Simulation summary

optB86b-vdW predicts that PbSb₄Te₇ [P3̄m1, trigonal] has a magnetic moment per atom of 0.00 μB per atom.
r²SCAN predicts that YRuIn₂ [Cmcm, orthorhombic] has an average formation energy E_f for a vacancy set of 1.35 eV.
r2SCAN+rVV10 gives Ti₂PSe₂ [R3̄m, rhombohedral] a calculated band gap Eg of 0.00 eV.
r2SCAN, with faces that a learned potential relaxed and DFT didn't gives Rh₇Ga [Fm3̄m, cubic] (face: (1 0 0)) a 5 nm particle formation energy from slabs optimized with a machine learning potential rather than DFT of 0.109 eV per atom.
HSE gives Li2Mn3I8 [R-3m] a calculated band gap Eg of 3.60 eV.
r2SCAN+rVV10 gives ordered GeTe₀.₅Se₀.₅ [R3̄m, rhombohedral] a volume of 24.0 Å³ per atom.
HSE06+D3 gives Ca₅Al₂Sb₆ [Pbam, orthorhombic] a calculated band gap Eg of 0.60 eV. Experimentally, Ca5Al2Sb6 (Pbam) has an optical gap of 0.65 eV (Ca5Ga2As6 type, optical absorption).
r²SCAN gives Fe3Ni8 [P4/mmm] a theoretical density of 8.84 g cm⁻³, a ΔE vs. competing phases of 0 meV/atom, an E_coh of 4.78 eV per atom and a density of states at the Fermi level of 0.57 per eV per atom.
the study of a defect in DD-RSH-CAM (with r2SCAN+rVV10's lattice and size correction) gives interstitial H in wurtzite InAs [P63mc] a formation energy of interstitial H⁺ with the Fermi level at the valence band maximum (DD-RSH-CAM, H₂ gas reference) of 1.18 eV.
r2SCAN+rVV10 gives AuCu3-type UGe3 [Pm-3m] a magnetic moment per atom of 0.00 μB per atom.
r2SCAN, against HSE06's band edges gives a La_Ce center in CeHf₃O₈ [P1, triclinic] an EA − EV of 0.80 eV and a depth of the defect's deepest level from the nearer band edge of 0.80 eV.
r2SCANh gives NaCu₇In₈S₁₆ [I4̄, tetragonal] a magnetic moment per atom of 0.00 μB per atom.
r²SCAN gives VZn₂ [I4/mmm, tetragonal] a theoretical density of 7.28 g cm⁻³, a ΔE vs. competing phases of -23 meV/atom, an E_coh of 2.66 eV per atom and a density of states at the Fermi level of 0.31 per eV per atom.
r2SCAN+rVV10 gives Ca₃YTe₄ [Cmmm, orthorhombic] a B0 of 48 GPa.
band alignment (HSE06, as a correction to r2SCAN+rVV10) gives the (11-1) surface of Sr2NdRuO6 [C2/m] (remark: from the mean of two faces 0.7 eV apart; about 1.4 eV less on a face of like energy; 4f levels left out) a HSE06 CBO vs. InP at the lowest-energy facet of 1.63 eV.
r²SCAN gives MgIn₂GeN₄ [Pmn2₁, orthorhombic] a shear modulus of 71 GPa and a Young modulus of 184 GPa.
r²SCAN predicts that K₂ZnSb(SH)S₃ [P1̄, triclinic] has a B0 of 22 GPa.
r²SCAN predicts that Pd72PtSi23 [P1] has a theoretical density of 10.09 g cm⁻³, a ΔE vs. competing phases of 13 meV/atom, an E_coh of 4.82 eV per atom and a density of states at the Fermi level of 0.29 per eV per atom.
r²SCAN gives Ca₈ZrTi₇O₂₄ (114) [I4/m, tetragonal] a surface energy of 1.25 J/m2.
r²SCAN predicts that Ba₂Cu₂ThTe₅ [C2/m, monoclinic] has a B0 of 37 GPa.
r²SCAN gives Sc₂Si [I4/mcm, tetragonal] a shear modulus of 51 GPa and a Young modulus of 126 GPa.
r²SCAN gives orthorhombic Sr₂SiO₄ (001) a surface energy of 0.84 J/m2.
r2SCAN+U predicts that Ba₁₆Mn₇SnO₃₂ [C2/m, monoclinic] has a theoretical density of 6.41 g cm⁻³ and a ΔE vs. competing phases of 23 meV/atom.
r2SCAN+rVV10 predicts that BaAgP [P6₃/mmc, hexagonal] has a shear modulus of 37 GPa and a Young modulus of 93 GPa.